At the DFT (PBEsol) level, random substitution of titanium by platinum in orthorhombic titanium disilicide [#70] (concentration 36% on the titanium sublattice, 11.9 per 100 sites overall) (remark: many defects may have changed form on relaxing; a cell changed shape, which a film might not allow) shows a typical nearest-neighbour Pt–Pt separation of 3.68 angstrom, a typical d_NN(Pt→Ti) of 2.97 angstrom, a typical d_NN(Pt→Si) of 2.44 angstrom, a typical nearest-neighbour Ti–Ti separation of 3.16 angstrom, a typical d_NN(Ti→Si) of 2.53 angstrom and a typical nearest-neighbour Si–Si separation of 2.47 angstrom.

At the rev-vdW-DF2 level, the band of the symmetric Al-F stretch of F bonded to two Al (mixed with the skeletal bend at Al bonded to three F and three O; one mode per cell) on fluorinated α-Al2O3(0001), with 15.3 bridging F per nm² (lateral cell size 1.4 nm²) shows an average length of the bonds undergoing the stretching vibration of 1.793 angstrom.

According to r²SCAN on r²SCAN+rVV10 geometries, a Sb atom (in C2H5OSb; bonded to O, and to 2 O of the surface) of the adsorbed product of the step O-H* + O-Sb(OEt)2* → (O)2Sb(OEt)* + EtOH (earlier: Sb(OEt)3 binds at O-H and loses OEt as EtOH) on amorphous SiO2 with 4.1 OH groups/nm² (at a coverage of 0.69/nm²) (remark: one small patch, and a learned potential made the glass; the surface is metastable, as it has a lower form; the product may have lower forms; less sure, as electrons probably drifted into a level that the hole pulls down) has a net Bader charge of the core-ionized antimony atom, core-hole charge included of 2.41 e and a number of electrons gained by the adsorbate on core-hole formation from Bader analysis, which overestimates the charge transfer of 0.36.

According to HSE06 on r²SCAN geometries, an O atom (neighbours Ga at 1.84 Å (which has 4 O), Ga at 1.89 Å (4 O), Ga at 1.95 Å (5 O); 2.39 Å from the defect) at an O vacancy holding one H (charge +1; as H on metal; the missing O was bonded to 4 Ga; nearest metals Ga at 1.9 Å, Ga at 2.2 Å, Ga at 2.3 Å, Ga at 2.5 Å and Ga at 3.3 Å) in amorphous In-Ga-O with In:Ga = 1:5 (remark: such values missed their lab check; a learned potential made the glass) has a ¹⁷O quadrupole coupling constant (C_Q) of 6.73 MHz and a quadrupolar asymmetry parameter η_Q of 0.42.